First-principles data

Calculations on the rhombohedral PbSnTe2 (10-14) surface (space group R3m, No. 160) (outermost layer Pb, subsurface Te, from the bulk band edges) with HSE yield an ionization potential of 4.50 eV. Calculations on the (10-14) surface of MgCdSeS (space group R3m) (ending in Cd over Se, from the bulk band edges) with HSE yield an ionization potential of 5.83 eV. With HSE, we obtain for the monoclinic GeSb4S7 (101) surface (space group P21/m, No. 11) (outermost layer half a layer of S, subsurface half a layer of S and SbS, from the bulk band edges) an ionization potential of 5.96 eV. Calculations on the triclinic C10H13O11Pr (100) surface (space group P-1, No. 2) (outermost layer H (out of CH2O2), subsurface H (out of 3 H), 2 O, half a layer of O, 2 H (out of 3 H), H, CHO2 (out of CH2O2) and O, from the bulk band edges) with HSE (remark: 4f levels left out) yield an ionization potential of 7.50 eV.